- monoclinic MoV2O8 in Cm: r²SCAN+rVV10 effective mass of electrons 1.33 m₀